Simulation summary

AlN, Os_Al, charge -1, spin 1, about C3v symmetry, nucleus: Os with 4 N at 2.11 to 2.17 Å, part of the defect and with the most spin / HSE (remark: transition-metal guests' couplings missed their lab check; much of the isotropic part may be the PAW potential's error; the PAW potential made test molecules' isotropic parts too large; the orbital term is left out, and may be large; the isotropic part lacks core polarization; in a test radical the isotropic part was over 25% off the all-electron value) / smallest-magnitude principal value of the ¹⁸⁹Os hyperfine tensor: -104 MHz / principal ¹⁸⁹Os hyperfine coupling constant (second largest in magnitude): -104 MHz / largest-magnitude principal value of the ¹⁸⁹Os hyperfine tensor: -343 MHz
OZn, Os_Zn, charge +1, spin 3/2, about Cs symmetry, nucleus: Os with 5 O at 1.96 to 2.25 Å, part of the defect and with the most spin / HSE (remark: transition-metal guests' couplings missed their lab check; the ground state is unsure; much of the isotropic part may be the PAW potential's error; the PAW potential made test molecules' isotropic parts too large; the orbital term is left out, and may be large; the isotropic part lacks core polarization; in a test radical the isotropic part was over 25% off the all-electron value) / smallest-magnitude principal value of the ¹⁸⁹Os hyperfine tensor: 20.6 MHz / principal ¹⁸⁹Os hyperfine coupling constant (second largest in magnitude): -41.8 MHz / largest-magnitude principal value of the ¹⁸⁹Os hyperfine tensor: 85.8 MHz